Simulation summary

CdZnSeTe (space group Pmm2), -2% biaxial strain in the (001) plane by DFT (LDA) => longest Se bond length in the first coordination shell 2.596 Å, out-of-plane strain normal to (001) 2.540 %
Pb2SSe (space group P4/mmm), +2.4% biaxial strain in the (110) plane by PET-OMat-S (machine-learned potential) => V/N 29.8 Å^3/atom